First-principles data

monoclinic NbNd₂KO₆ [C2/m]; r2SCAN+rVV10; volume 15.0 Å^3/atom
monoclinic Ti₈PbCa₃F₄₀ [Cm]; PBE0; computed Eg 6.16 eV